compound; symmetry; system; method; remark; result
Al1 Zr2; I4/mcm, no. 140; neutral Al vacancy (V_Al), under -0.8% of biaxial strain in the (001) plane, 24-atom cell; PBE; -; density of states within about 0.4 eV of the Fermi level 1.045 states/eV per atom
MgSc2Ga2; P4/mbm; Pb substituting for Mg, 1 in 6; PBEsol; -; density of states within about 0.4 eV of the Fermi level 0.646 states/eV per atom
YIn3N4; Pm-3m; C substituting for N (next to 4 In and 2 Y), 1 in 16; PBE; doubtful; density of states within about 0.4 eV of the Fermi level 0.180 states/eV per atom
fluorite-type cobalt disilicide; Fm-3m, no. 225; -; PW91; -; density of states within about 0.4 eV of the Fermi level 0.367 states/eV per atom
B1 F4 In1 Te1; F-43m, no. 216; -; revPBE; -; density of states within about 0.4 eV of the Fermi level 0.161 states/eV per atom
C1 Ge1 Si4; P3m1, no. 156; As substitutional on Ge (As_Ge), under -2% of biaxial strain in the (0001) plane (on the ordered crystal's own axes), 1 in 4; PBEsol; -; density of states within about 0.4 eV of the Fermi level 0.186 states/eV per atom
Co2 Ni1 Si6; P-3m1, no. 164; -; r2SCAN; -; density of states within about 0.4 eV of the Fermi level 0.215 states/eV per atom
hexagonal YPdAl; -; -; r2SCAN; -; density of states within about 0.4 eV of the Fermi level 0.617 states/eV per atom
Ag9In2Sn; P2/m; neutral Ag vacancy (site 2 of 4), 24-atom cell; PBEsol; -; density of states within about 0.4 eV of the Fermi level 0.319 states/eV per atom
Al5 Au4 Ga3; P-43m, no. 215; -; PBEsol; -; "density of states within about 0.4 eV of the Fermi level 0.295 states/eV per atom; energy of mixing from AuAl2 and AuGa2 in the Fm-3m structure 2.068 meV/atom"
Ag1 Al6; C2/m, no. 12; neutral Ag vacancy (V_Ag), 28-atom cell; PBEsol; -; density of states within about 0.4 eV of the Fermi level 0.415 states/eV per atom
N2 Nb1 Ta1; Pmm2, no. 25; C substitutional on N (C_N) (next to 4 Nb and 2 Ta), 25% C; PBE; -; density of states within about 0.4 eV of the Fermi level 0.339 states/eV per atom
As1 B4 N3; Pmm2, no. 25; Ge substitutional on B (Ge_B) (next to 4 N), 25% Ge; MS2; -; density of states within about 0.4 eV of the Fermi level 0.109 states/eV per atom
As1 In2 N1; R3m, no. 160; under -2% of biaxial strain in the (0001) plane (on the ordered crystal's own axes); PBEsol; -; density of states within about 0.4 eV of the Fermi level 0.212 states/eV per atom
Mo1 N2 Nb1; Pmm2, no. 25; C substitutional on N (C_N) (next to 2 Mo and 4 Nb), 6.25% C; PBE; -; density of states within about 0.4 eV of the Fermi level 0.373 states/eV per atom
Ga2 P1 Sb1; P3m1, no. 156; Te substitutional on Sb (Te_Sb), 1 in 9; LDA; doubtful; density of states within about 0.4 eV of the Fermi level 0.121 states/eV per atom